Relaxed structures from a DFT study of a neutral Al atom on Si's site in clean Si(001)-2×1, strained by +1.5% in its plane

They can include metastable forms and reference structures, such as a clean host or a free molecule. Learned potentials proposed many of the starting structures, and made any amorphous part.

A slab (AlH32Si223, net moment 0.1 μB), relaxed in r2SCAN+rVV10 with the first 64 atoms held:
256
Lattice="15.6054 0 0 0 15.6054 0 0 0 30" pbc="T T F"
H 1.144 1.951 6
H 2.758 1.951 6
H 5.045 1.951 6
H 6.659 1.951 6
H 8.946 1.951 6
H 10.56 1.951 6
H 12.848 1.951 6
H 14.462 1.951 6
H 1.144 5.852 6
H 2.758 5.852 6
H 5.045 5.852 6
H 6.659 5.852 6
H 8.946 5.852 6
H 10.56 5.852 6
H 12.848 5.852 6
H 14.462 5.852 6
H 1.144 9.753 6
H 2.758 9.753 6
H 5.045 9.753 6
H 6.659 9.753 6
H 8.946 9.753 6
H 10.56 9.753 6
H 12.848 9.753 6
H 14.462 9.753 6
H 1.144 13.655 6
H 2.758 13.655 6
H 5.045 13.655 6
H 6.659 13.655 6
H 8.946 13.655 6
H 10.56 13.655 6
H 12.848 13.655 6
H 14.462 13.655 6
Si 0 1.951 6.955
Si 3.901 1.951 6.955
Si 7.803 1.951 6.955
Si 11.704 1.951 6.955
Si 0 5.852 6.955
Si 3.901 5.852 6.955
Si 7.803 5.852 6.955
Si 11.704 5.852 6.955
Si 0 9.753 6.955
Si 3.901 9.753 6.955
Si 7.803 9.753 6.955
Si 11.704 9.753 6.955
Si 0 13.655 6.955
Si 3.901 13.655 6.955
Si 7.803 13.655 6.955
Si 11.704 13.655 6.955
Si 0 0 8.3
Si 3.901 0 8.3
Si 7.803 0 8.3
Si 11.704 0 8.3
Si 0 3.901 8.3
Si 3.901 3.901 8.3
Si 7.803 3.901 8.3
Si 11.704 3.901 8.3
Si 0 7.803 8.3
Si 3.901 7.803 8.3
Si 7.803 7.803 8.3
Si 11.704 7.803 8.3
Si 0 11.704 8.3
Si 3.901 11.704 8.3
Si 7.803 11.704 8.3
Si 11.704 11.704 8.3
Si 1.95 0 9.639
Si 5.852 0.001 9.646
Si 9.753 0 9.639
Si 13.655 0.002 9.645
Si 1.951 3.902 9.639
Si 5.852 3.902 9.646
Si 9.754 3.902 9.639
Si 13.655 3.902 9.646
Si 1.95 7.802 9.639
Si 5.852 7.802 9.646
Si 9.753 7.802 9.639
Si 13.655 7.802 9.646
Si 1.951 11.704 9.639
Si 5.852 11.703 9.646
Si 9.754 11.704 9.639
Si 13.655 11.702 9.645
Si 1.951 1.951 10.98
Si 5.852 1.952 10.992
Si 9.753 1.951 10.98
Si 13.654 1.952 10.993
Si 1.951 5.852 10.98
Si 5.852 5.852 10.993
Si 9.753 5.852 10.98
Si 13.655 5.852 10.993
Si 1.951 9.753 10.98
Si 5.852 9.752 10.992
Si 9.753 9.753 10.98
Si 13.655 9.752 10.993
Si 1.951 13.655 10.979
Si 5.852 13.655 10.99
Si 9.754 13.655 10.979
Si 13.655 13.655 10.987
Si 0.007 1.952 12.33
Si 3.894 1.953 12.33
Si 7.81 1.952 12.33
Si 11.696 1.952 12.33
Si 0.008 5.851 12.33
Si 3.894 5.853 12.33
Si 7.81 5.851 12.33
Si 11.696 5.853 12.33
Si 0.008 9.752 12.33
Si 3.894 9.752 12.33
Si 7.81 9.751 12.329
Si 11.697 9.751 12.33
Si 0.004 13.654 12.325
Si 3.895 13.655 12.328
Si 7.809 13.654 12.328
Si 11.7 13.655 12.325
Si 0.012 -0.001 13.669
Si 3.895 0.001 13.671
Si 7.816 0 13.671
Si 11.698 -0.001 13.67
Si 0.009 3.902 13.676
Si 3.887 3.903 13.675
Si 7.809 3.902 13.676
Si 11.688 3.903 13.675
Si 0.016 7.801 13.675
Si 3.895 7.802 13.676
Si 7.816 7.801 13.675
Si 11.695 7.802 13.676
Si 0.006 11.705 13.67
Si 3.888 11.704 13.67
Si 7.809 11.703 13.67
Si 11.692 11.705 13.668
Si 1.952 -0.001 15.032
Si 5.857 0.002 14.992
Si 13.658 0.003 14.992
Si 1.948 3.904 15.045
Si 5.846 3.904 14.997
Si 9.748 3.903 15.044
Si 13.649 3.903 14.994
Si 1.956 7.801 15.044
Si 5.857 7.8 14.997
Si 9.756 7.8 15.045
Si 13.66 7.801 14.994
Si 1.946 11.707 15.034
Si 5.848 11.702 14.992
Si 9.752 11.705 15.032
Si 13.651 11.701 14.992
Si 9.758 15.602 15.034
Si 5.849 1.952 16.328
Si 13.654 1.955 16.33
Si 5.852 5.852 16.337
Si 13.655 5.852 16.329
Si 13.655 9.75 16.329
Si 5.855 9.752 16.327
Si 5.852 13.654 16.323
Si 13.655 13.655 16.32
Si 1.947 1.944 16.388
Si 9.755 1.944 16.388
Si 1.957 5.853 16.405
Si 9.747 5.851 16.405
Si 1.949 9.76 16.388
Si 9.757 9.76 16.387
Si 1.956 13.657 16.389
Si 9.748 13.652 16.389
Si 3.926 1.948 17.699
Si 7.772 1.948 17.695
Si 11.736 1.953 17.705
Si 15.572 1.957 17.705
Si 3.942 5.852 17.723
Si 7.762 5.852 17.723
Si 11.74 5.852 17.707
Si 15.57 5.852 17.707
Si 11.738 9.747 17.704
Si 3.932 9.756 17.695
Si 7.777 9.756 17.698
Si 15.573 9.751 17.705
Si 3.941 13.659 17.704
Si 7.763 13.65 17.704
Si 11.736 13.651 17.692
Si 15.574 13.658 17.692
Si 15.534 0.001 19.037
Si 3.941 7.821 19.05
Si 7.725 7.821 19.05
Si 3.984 11.706 19.041
Si 11.776 11.703 19.038
Si 15.581 11.711 19.037
Si 7.72 15.603 19.041
Si 11.729 15.598 19.037
Si 3.939 0.003 19.053
Si 3.978 3.883 19.051
Si 7.762 3.883 19.05
Si 11.773 3.905 19.053
Si 15.586 3.905 19.057
Si 11.724 7.799 19.057
Si 15.537 7.799 19.053
Si 7.765 11.7 19.054
Si 1.923 0.002 20.273
Si 1.986 3.922 20.302
Si 9.775 3.901 20.285
Si 1.93 7.803 20.285
Si 9.717 7.782 20.299
Si 1.986 11.71 20.263
Si 9.781 11.702 20.273
Si 9.718 15.599 20.262
Si 5.873 3.861 20.491
Si 13.685 3.896 20.498
Si 5.83 7.843 20.49
Si 13.625 7.808 20.497
Si 5.874 11.718 20.519
Si 13.685 11.717 20.48
Si 5.83 15.592 20.519
Si 13.625 15.592 20.48
Si 9.757 1.941 21.577
Si 1.927 1.96 21.594
Si 9.77 5.843 21.646
Si 1.934 5.863 21.647
Si 9.776 9.742 21.594
Si 1.947 9.763 21.577
Si 1.954 13.657 21.581
Si 9.75 13.652 21.581
Si 5.88 1.937 21.887
Si 13.643 1.925 21.865
Al 5.851 5.852 21.925
Si 13.656 5.852 21.879
Si 5.822 9.766 21.886
Si 13.668 9.779 21.864
Si 5.851 13.655 21.908
Si 13.655 13.655 21.883
Si 0.076 1.819 23.097
Si 7.947 1.859 23.132
Si 3.801 1.974 23.098
Si 11.602 2.028 23.097
Si 11.636 5.725 23.122
Si 0.07 5.979 23.123
Si 0.102 9.676 23.098
Si 7.901 9.73 23.098
Si 3.755 9.845 23.133
Si 11.63 9.885 23.096
Si 3.782 13.531 23.13
Si 11.591 13.565 23.103
Si 0.113 13.745 23.104
Si 7.921 13.779 23.129
Si 3.763 5.836 23.208
Si 7.939 5.87 23.207
Si 0.998 11.706 23.836
Si 8.832 11.749 23.839
Si 2.87 15.56 23.84
Si 10.706 15.603 23.836
Si 0.723 3.887 23.944
Si 8.906 3.87 23.899
Si 2.795 7.835 23.899
Si 10.977 7.817 23.937
Si 2.993 3.881 24.223
Si 8.706 7.823 24.229
Si 11.139 3.861 24.538
Si 0.563 7.843 24.54
Si 11.057 11.721 24.512
Si 0.645 15.588 24.514
Si 8.485 0.009 24.551
Si 3.219 11.695 24.551

A slab (AlH32Si223, net moment 1 μB), relaxed in r2SCAN+rVV10 with the first 64 atoms held:
256
Lattice="15.6054 0 0 0 15.6054 0 0 0 30" pbc="T T F"
H 1.144 1.951 6
H 2.758 1.951 6
H 5.045 1.951 6
H 6.659 1.951 6
H 8.946 1.951 6
H 10.56 1.951 6
H 12.848 1.951 6
H 14.462 1.951 6
H 1.144 5.852 6
H 2.758 5.852 6
H 5.045 5.852 6
H 6.659 5.852 6
H 8.946 5.852 6
H 10.56 5.852 6
H 12.848 5.852 6
H 14.462 5.852 6
H 1.144 9.753 6
H 2.758 9.753 6
H 5.045 9.753 6
H 6.659 9.753 6
H 8.946 9.753 6
H 10.56 9.753 6
H 12.848 9.753 6
H 14.462 9.753 6
H 1.144 13.655 6
H 2.758 13.655 6
H 5.045 13.655 6
H 6.659 13.655 6
H 8.946 13.655 6
H 10.56 13.655 6
H 12.848 13.655 6
H 14.462 13.655 6
Si 0 1.951 6.955
Si 3.901 1.951 6.955
Si 7.803 1.951 6.955
Si 11.704 1.951 6.955
Si 0 5.852 6.955
Si 3.901 5.852 6.955
Si 7.803 5.852 6.955
Si 11.704 5.852 6.955
Si 0 9.753 6.955
Si 3.901 9.753 6.955
Si 7.803 9.753 6.955
Si 11.704 9.753 6.955
Si 0 13.655 6.955
Si 3.901 13.655 6.955
Si 7.803 13.655 6.955
Si 11.704 13.655 6.955
Si 0 0 8.3
Si 3.901 0 8.3
Si 7.803 0 8.3
Si 11.704 0 8.3
Si 0 3.901 8.3
Si 3.901 3.901 8.3
Si 7.803 3.901 8.3
Si 11.704 3.901 8.3
Si 0 7.803 8.3
Si 3.901 7.803 8.3
Si 7.803 7.803 8.3
Si 11.704 7.803 8.3
Si 0 11.704 8.3
Si 3.901 11.704 8.3
Si 7.803 11.704 8.3
Si 11.704 11.704 8.3
Si 1.951 0 9.639
Si 5.852 0 9.647
Si 9.754 0 9.639
Si 13.655 0 9.647
Si 1.951 3.902 9.638
Si 5.852 3.902 9.646
Si 9.753 3.902 9.639
Si 13.654 3.902 9.646
Si 1.951 7.802 9.638
Si 5.852 7.802 9.646
Si 9.754 7.802 9.639
Si 13.655 7.802 9.646
Si 1.95 11.704 9.638
Si 5.852 11.704 9.647
Si 9.753 11.704 9.639
Si 13.654 11.704 9.647
Si 1.951 1.952 10.978
Si 5.853 1.951 10.992
Si 9.753 1.951 10.978
Si 13.654 1.951 10.992
Si 1.951 5.852 10.979
Si 5.853 5.852 10.993
Si 9.753 5.852 10.979
Si 13.654 5.852 10.993
Si 1.95 9.752 10.978
Si 5.853 9.753 10.992
Si 9.753 9.753 10.978
Si 13.654 9.753 10.992
Si 1.951 13.655 10.978
Si 5.853 13.655 10.993
Si 9.753 13.655 10.978
Si 13.654 13.655 10.993
Si 0.008 1.952 12.327
Si 3.893 1.952 12.328
Si 7.811 1.951 12.329
Si 11.695 1.953 12.329
Si 0.008 5.852 12.329
Si 3.893 5.852 12.329
Si 7.812 5.852 12.33
Si 11.695 5.852 12.33
Si 0.008 9.752 12.328
Si 3.893 9.752 12.327
Si 7.812 9.751 12.329
Si 11.695 9.753 12.329
Si 0.009 13.656 12.328
Si 3.893 13.654 12.328
Si 7.813 13.654 12.33
Si 11.694 13.655 12.33
Si 0.008 0.003 13.671
Si 3.885 0.001 13.669
Si 7.813 0.001 13.673
Si 11.686 0.002 13.672
Si 0.014 3.901 13.673
Si 3.894 3.902 13.674
Si 7.82 3.901 13.674
Si 11.694 3.902 13.676
Si 0.007 7.802 13.674
Si 3.887 7.803 13.673
Si 7.813 7.802 13.676
Si 11.687 7.803 13.674
Si 0.016 11.703 13.669
Si 3.893 11.701 13.671
Si 7.82 11.702 13.672
Si 11.694 11.703 13.673
Si 1.947 0.002 15.04
Si 5.846 -0.001 14.985
Si 9.749 0.005 15.046
Si 13.649 0.006 14.986
Si 1.954 3.902 15.042
Si 5.859 3.902 14.99
Si 9.757 3.903 15.048
Si 13.658 3.903 14.992
Si 1.947 7.803 15.042
Si 5.848 7.801 14.992
Si 9.75 7.801 15.048
Si 13.648 7.802 14.99
Si 1.955 11.702 15.04
Si 5.858 11.698 14.987
Si 9.757 11.699 15.046
Si 13.66 11.705 14.986
Si 5.852 1.949 16.318
Si 13.647 1.953 16.325
Si 5.858 5.852 16.326
Si 13.649 5.853 16.326
Si 5.86 9.751 16.326
Si 13.654 9.755 16.319
Si 5.849 13.65 16.312
Si 13.657 13.659 16.312
Si 1.949 1.952 16.398
Si 9.752 1.954 16.407
Si 1.951 5.852 16.396
Si 9.753 5.852 16.406
Si 9.755 9.75 16.407
Si 1.952 9.752 16.398
Si 1.951 13.655 16.392
Si 9.753 13.655 16.394
Si 3.943 1.949 17.699
Si 7.756 1.954 17.707
Si 11.742 1.965 17.718
Si 15.56 1.953 17.701
Si 3.943 5.848 17.699
Si 7.764 5.852 17.715
Si 11.742 5.852 17.715
Si 15.564 5.857 17.7
Si 7.766 9.739 17.719
Si 11.751 9.75 17.708
Si 3.946 9.752 17.701
Si 15.564 9.756 17.699
Si 7.758 13.648 17.692
Si 3.941 13.65 17.696
Si 11.749 13.66 17.692
Si 15.566 13.659 17.696
Si 11.78 0.001 19.041
Si 15.569 0.001 19.044
Si 3.933 3.899 19.046
Si 15.516 3.907 19.039
Si 3.99 7.799 19.039
Si 15.573 7.807 19.046
Si 3.938 11.703 19.045
Si 7.727 11.703 19.041
Si 11.749 11.713 19.035
Si 15.527 11.71 19.037
Si 3.979 15.6 19.037
Si 7.758 15.595 19.034
Si 7.729 3.902 19.055
Si 11.707 3.912 19.076
Si 7.8 7.791 19.078
Si 11.777 7.801 19.057
Si 9.769 15.578 20.25
Si 1.982 0 20.26
Si 1.913 3.897 20.254
Si 9.698 3.915 20.312
Si 1.988 7.809 20.255
Si 9.809 7.783 20.316
Si 1.92 11.706 20.26
Si 9.739 11.727 20.25
Si 13.68 0 20.504
Si 5.822 3.898 20.509
Si 13.622 3.906 20.51
Si 5.884 7.8 20.51
Si 13.685 7.808 20.51
Si 5.827 11.704 20.504
Si 13.633 11.715 20.502
Si 5.874 15.595 20.501
Si 9.752 1.924 21.518
Si 9.756 9.776 21.521
Si 1.945 1.95 21.575
Si 1.951 5.853 21.553
Si 1.957 9.755 21.576
Si 1.95 13.656 21.574
Si 9.753 13.653 21.586
Al 9.753 5.845 21.842
Si 5.832 1.941 21.887
Si 13.655 1.953 21.889
Si 5.774 5.849 21.908
Si 13.731 5.857 21.908
Si 5.852 9.752 21.89
Si 13.674 9.764 21.889
Si 5.851 13.65 21.902
Si 13.656 13.66 21.903
Si 11.558 1.88 23.042
Si 7.949 9.828 23.045
Si 3.772 1.843 23.117
Si 7.92 1.979 23.061
Si 0.114 2.05 23.114
Si 0.169 5.748 23.112
Si 3.732 5.957 23.112
Si 3.787 9.654 23.115
Si 11.586 9.726 23.065
Si 0.129 9.862 23.118
Si 7.918 13.521 23.124
Si 0.122 13.554 23.114
Si 3.779 13.756 23.113
Si 11.589 13.791 23.124
Si 7.651 5.78 23.359
Si 11.853 5.938 23.358
Si 0.999 0 23.843
Si 2.888 3.892 23.847
Si 1.014 7.812 23.847
Si 2.903 11.705 23.843
Si 10.685 11.746 23.837
Si 8.822 15.567 23.837
Si 10.853 3.976 23.877
Si 8.664 7.736 23.879
Si 8.562 3.878 24.332
Si 10.952 7.835 24.355
Si 11.044 0.053 24.519
Si 0.668 3.894 24.534
Si 3.234 7.81 24.535
Si 0.678 11.709 24.533
Si 8.463 11.655 24.52
Si 3.223 15.601 24.531

A slab (AlH32Si223, net moment 1 μB), relaxed in r2SCAN+rVV10 with the first 64 atoms held:
256
Lattice="15.6054 0 0 0 15.6054 0 0 0 30" pbc="T T F"
H 1.144 1.951 6
H 2.758 1.951 6
H 5.045 1.951 6
H 6.659 1.951 6
H 8.946 1.951 6
H 10.56 1.951 6
H 12.848 1.951 6
H 14.462 1.951 6
H 1.144 5.852 6
H 2.758 5.852 6
H 5.045 5.852 6
H 6.659 5.852 6
H 8.946 5.852 6
H 10.56 5.852 6
H 12.848 5.852 6
H 14.462 5.852 6
H 1.144 9.753 6
H 2.758 9.753 6
H 5.045 9.753 6
H 6.659 9.753 6
H 8.946 9.753 6
H 10.56 9.753 6
H 12.848 9.753 6
H 14.462 9.753 6
H 1.144 13.655 6
H 2.758 13.655 6
H 5.045 13.655 6
H 6.659 13.655 6
H 8.946 13.655 6
H 10.56 13.655 6
H 12.848 13.655 6
H 14.462 13.655 6
Si 0 1.951 6.955
Si 3.901 1.951 6.955
Si 7.803 1.951 6.955
Si 11.704 1.951 6.955
Si 0 5.852 6.955
Si 3.901 5.852 6.955
Si 7.803 5.852 6.955
Si 11.704 5.852 6.955
Si 0 9.753 6.955
Si 3.901 9.753 6.955
Si 7.803 9.753 6.955
Si 11.704 9.753 6.955
Si 0 13.655 6.955
Si 3.901 13.655 6.955
Si 7.803 13.655 6.955
Si 11.704 13.655 6.955
Si 0 0 8.3
Si 3.901 0 8.3
Si 7.803 0 8.3
Si 11.704 0 8.3
Si 0 3.901 8.3
Si 3.901 3.901 8.3
Si 7.803 3.901 8.3
Si 11.704 3.901 8.3
Si 0 7.803 8.3
Si 3.901 7.803 8.3
Si 7.803 7.803 8.3
Si 11.704 7.803 8.3
Si 0 11.704 8.3
Si 3.901 11.704 8.3
Si 7.803 11.704 8.3
Si 11.704 11.704 8.3
Si 1.95 0 9.638
Si 5.852 0 9.647
Si 9.753 0 9.639
Si 13.654 0 9.647
Si 1.951 3.902 9.638
Si 5.852 3.902 9.646
Si 9.754 3.902 9.639
Si 13.655 3.902 9.646
Si 1.951 7.802 9.638
Si 5.852 7.802 9.646
Si 9.753 7.802 9.638
Si 13.654 7.802 9.646
Si 1.951 11.704 9.638
Si 5.852 11.704 9.647
Si 9.754 11.704 9.639
Si 13.655 11.704 9.647
Si 1.95 1.952 10.978
Si 5.853 1.951 10.992
Si 9.753 1.951 10.978
Si 13.654 1.951 10.992
Si 1.951 5.852 10.979
Si 5.853 5.852 10.993
Si 9.753 5.852 10.979
Si 13.654 5.852 10.993
Si 1.951 9.752 10.978
Si 5.853 9.753 10.992
Si 9.753 9.753 10.978
Si 13.654 9.753 10.992
Si 1.951 13.655 10.978
Si 5.853 13.655 10.993
Si 9.753 13.655 10.978
Si 13.654 13.655 10.993
Si 0.008 1.952 12.328
Si 3.893 1.953 12.327
Si 7.812 1.952 12.329
Si 11.695 1.952 12.329
Si 0.008 5.852 12.329
Si 3.893 5.852 12.329
Si 7.812 5.851 12.33
Si 11.695 5.853 12.33
Si 0.008 9.751 12.327
Si 3.893 9.752 12.328
Si 7.812 9.752 12.329
Si 11.695 9.752 12.329
Si 0.009 13.653 12.328
Si 3.893 13.656 12.328
Si 7.812 13.654 12.33
Si 11.694 13.655 12.33
Si 0.016 0 13.669
Si 3.893 0.003 13.671
Si 7.821 0.002 13.672
Si 11.694 0.001 13.673
Si 0.007 3.902 13.674
Si 3.887 3.902 13.673
Si 7.813 3.902 13.676
Si 11.686 3.902 13.674
Si 0.014 7.802 13.673
Si 3.894 7.802 13.674
Si 7.82 7.802 13.674
Si 11.694 7.803 13.676
Si 0.008 11.701 13.671
Si 3.885 11.704 13.669
Si 7.813 11.702 13.673
Si 11.686 11.702 13.672
Si 1.954 0.002 15.04
Si 5.858 0.006 14.986
Si 9.757 0.005 15.046
Si 13.661 -0.001 14.985
Si 1.947 3.902 15.041
Si 5.848 3.903 14.992
Si 9.75 3.903 15.048
Si 13.648 3.902 14.99
Si 1.954 7.803 15.041
Si 5.859 7.802 14.99
Si 9.757 7.801 15.048
Si 13.658 7.801 14.992
Si 1.947 11.702 15.04
Si 5.846 11.705 14.985
Si 9.749 11.699 15.046
Si 13.649 11.698 14.986
Si 13.654 1.949 16.318
Si 5.86 1.953 16.325
Si 5.859 5.852 16.326
Si 13.648 5.852 16.326
Si 5.853 9.755 16.318
Si 13.647 9.751 16.325
Si 5.849 13.659 16.312
Si 13.658 13.65 16.312
Si 1.952 1.952 16.398
Si 9.755 1.954 16.407
Si 1.951 5.852 16.396
Si 9.753 5.852 16.407
Si 9.752 9.75 16.408
Si 1.949 9.752 16.398
Si 1.951 13.655 16.391
Si 9.753 13.655 16.394
Si 15.563 1.949 17.699
Si 3.946 1.952 17.7
Si 7.765 1.966 17.718
Si 11.751 1.953 17.708
Si 15.564 5.849 17.699
Si 3.943 5.855 17.699
Si 7.765 5.852 17.716
Si 11.742 5.852 17.716
Si 11.742 9.738 17.719
Si 3.944 9.755 17.699
Si 7.756 9.75 17.708
Si 15.56 9.753 17.7
Si 11.75 13.648 17.692
Si 3.941 13.659 17.695
Si 7.757 13.661 17.691
Si 15.566 13.651 17.695
Si 3.937 0.001 19.044
Si 7.726 0.001 19.04
Si 3.991 3.905 19.039
Si 15.573 3.899 19.046
Si 3.934 7.806 19.045
Si 15.516 7.799 19.039
Si 3.981 11.709 19.036
Si 7.758 11.714 19.035
Si 11.78 11.703 19.041
Si 15.57 11.703 19.045
Si 11.749 15.595 19.035
Si 15.526 15.601 19.036
Si 7.801 3.912 19.078
Si 11.777 3.901 19.056
Si 7.73 7.802 19.057
Si 11.705 7.791 19.079
Si 9.769 11.729 20.249
Si 9.737 15.58 20.248
Si 1.918 -0.001 20.259
Si 1.988 3.896 20.253
Si 9.81 3.919 20.316
Si 1.914 7.808 20.253
Si 9.697 7.784 20.319
Si 1.983 11.705 20.259
Si 5.826 0 20.504
Si 5.885 3.906 20.51
Si 13.684 3.898 20.51
Si 5.822 7.807 20.51
Si 13.622 7.799 20.51
Si 5.874 11.715 20.502
Si 13.68 11.704 20.505
Si 13.632 15.594 20.502
Si 9.756 1.925 21.518
Si 9.751 9.779 21.52
Si 1.955 1.95 21.574
Si 1.951 5.852 21.551
Si 1.947 9.754 21.574
Si 1.95 13.655 21.573
Si 9.753 13.655 21.585
Al 9.754 5.849 21.848
Si 13.674 1.941 21.889
Si 5.852 1.953 21.889
Si 13.732 5.85 21.908
Si 5.775 5.856 21.908
Si 5.834 9.763 21.889
Si 13.654 9.751 21.891
Si 5.851 13.659 21.902
Si 13.655 13.65 21.903
Si 7.95 1.879 23.043
Si 11.557 9.827 23.045
Si 0.129 1.84 23.118
Si 11.586 1.983 23.064
Si 3.786 2.052 23.112
Si 3.731 5.748 23.11
Si 0.171 5.957 23.11
Si 0.116 9.652 23.112
Si 7.921 9.721 23.066
Si 3.774 9.864 23.118
Si 11.588 13.521 23.125
Si 3.779 13.553 23.113
Si 0.123 13.755 23.114
Si 7.918 13.79 23.125
Si 11.858 5.776 23.362
Si 7.651 5.936 23.361
Si 2.902 0 23.839
Si 1.013 3.89 23.844
Si 2.889 7.815 23.844
Si 0.999 11.703 23.84
Si 8.819 11.742 23.837
Si 10.685 15.568 23.837
Si 8.655 3.975 23.878
Si 10.846 7.733 23.877
Si 10.945 3.877 24.342
Si 8.557 7.832 24.356
Si 8.462 0.052 24.518
Si 3.232 3.895 24.531
Si 0.669 7.81 24.533
Si 3.224 11.71 24.534
Si 11.041 11.655 24.521
Si 0.678 15.599 24.533
